DFT results

With r2SCAN meta-GGA, we obtain for ScAl3N4 [R3m] (+0.75% biaxial strain in the (0001) plane) a (0001) out-of-plane strain of -0.317 %.
Calculations on ScCuSi [P63/mmc] (+1.6% biaxial strain in the (0001) plane) with r2SCAN meta-GGA yield a (0001) out-of-plane strain of -1.811 %.
Calculations on RbK2LaBr6 [R3] (-0.5% biaxial strain in the (0001) plane) with r2SCAN meta-GGA yield a (0001) out-of-plane strain of 0.733 %.
With r2SCAN meta-GGA, we obtain for wurtsalt ZnZrN2 [P3m1] (-1.5% biaxial strain in the (0001) plane) a (0001) out-of-plane strain of 0.781 %.